## bismuth scandate in R3c
r²SCAN+rVV10 results
formation energy per atom: -2.61 eV per atom